Computed values

crystal; space group; case; functional; lowest optical phonon at the zone centre (negative if imaginary) [cm⁻¹]
AgMg2AlTe4; I-42m, No. 121; at a pressure of 1.5 GPa; DFT (PBEsol); 30.36